Computed values

## amorphous GeO2, reaction Ge-O + HBr → Ge-Br + H-O of one molecule with one Ge-O bond, at one 1.74 Å bond picked for a low transition state, with the attacked Ge bonded to 4 O, and the leaving O to 2 Ge at an angle of 131° to the bond
r2SCAN+rVV10 results
remark: a learned potential made the glass; rough, as the saddle's unstable mode wasn't resolved; the attacked bond doesn't fully break; a higher saddle may lie on the way
ZPE correction to the barrier measured from the separated reactants (free gas and empty glass): 0.00 eV

## H-covered GaN(000-1), reaction SiH2(g) + H* → SiH3* (insertion in a surface bond) at a surface N atom, H on three top atoms in four, 1.05 nm² cell
r2SCAN+rVV10 results
remark: a structure isn't fully relaxed
zero-point vibrational contribution to the energy of the activated complex, relative to the separated reactants: -0.04 eV
ZPE(adsorbed state before reaction) − ZPE(separated reactants): 0.13 eV
zero-point energy correction to the reaction energy from the separated reactants to the product: 0.09 eV

## amorphous-phase InGaZnO$_4$, reaction In-O + H2 → In-H + H-O of one molecule with one In-O bond, one scissile bond of 2.2 Å picked for a low-energy TS, attacked In centre bearing 5 O, departing O bearing 2 Zn and 2 In at 103°, 104° and 105° to the scissile bond
r2SCAN+rVV10 results
remark: a learned potential made the glass; other bonds change too; reducing the cations instead may be far more favourable; rough, as the saddle's unstable mode wasn't resolved; includes a lasting rearrangement of the glass
ZPE correction to the barrier measured from the separated reactants (free gas and empty glass): 0.15 eV

## hydrogenated amorphous silicon carbonitride (SiCN:H) with 21% H (modelled as Si46N32C26H28), reaction Si-H + HCl → Si-Cl + H2 of one molecule with one Si-H bond, at one 1.5 Å bond picked as typical, with the attacked Si bonded to H at 1.50, C at 1.78, C at 1.82 and C at 1.97 Å, and the leaving H to 1 Si
r2SCAN+rVV10 results
remark: the glass is a bond-switching model; other bonds change too; this glass's gap and easiest reactions may be those of defects
ZPE correction to the barrier measured from the separated reactants (free gas and empty glass): 0.03 eV

## amorphous SiOCN with 11% H (modelled as Si40O40N18C10H14), reaction Si-N + HBr → Si-Br + H-N of one molecule with one Si-N bond, at one 1.74 Å bond picked as typical, with the attacked Si bonded to 3 O and 1 N, and the leaving N to 1 H and 2 Si at angles of 107° and 139° to the bond
r2SCAN+rVV10 results
remark: the glass is a bond-switching model; the attacked bond doesn't fully break
ZPE correction to the barrier measured from the separated reactants (free gas and empty glass): 0.01 eV
ZPVE contribution to the reaction energy ΔE$_r$ (w.r.t. the gas-phase reactant and guest-free glass): 0.18 eV

## α-cristobalite SiO$_2$(101) with 4.9 NH$_2$ per nm², etch step (*O)SiF3 + HF(g) + HF(g) → *OH + HF(g) + SiF4(g) (HF breaking the last Si-O back bond, with a second HF as the proton's relay; once the site has reacted with 2 HF), periodic slab with a lateral area of 1.63 nm²
r2SCAN+rVV10 results
remark: the surface is metastable, as it has a lower form
zero-point energy difference, transition state minus isolated reactants: 0.08 eV
vibrational zero-point energy of the separated products relative to that of the separated reactants: 0.07 eV

## amorphous As2Se3, reaction As-As + HF → As-F + H-As of one molecule with one As-As bond, at one 2.51 Å bond picked as typical, with the attacked As bonded to 2 Se and 1 As, and the leaving As to 2 Se and 1 As at angles of 94° and 101° to the bond
r2SCAN+rVV10 results
remark: a learned potential made the glass; the highest of 3 saddles; a higher saddle may lie on the way
ZPE correction to the barrier measured from the separated reactants (free gas and empty glass): -0.01 eV

## amorphous-phase Si$_2$N$_2$O, reaction Si-N + CH3OH → Si-OCH3 + H-N of one molecule with one Si-N bond, single representative site, d(Si–N) = 1.69 Å, attacked Si coordination: 1 O + 3 N, leaving N coordination: 3 Si, ∠Si–N–Si = 90° and 156° to the breaking bond
r2SCAN+rVV10 results
remark: a learned potential made the glass; the attacked bond doesn't fully break
ZPE correction to the barrier measured from the separated reactants (free gas and empty glass): 0.05 eV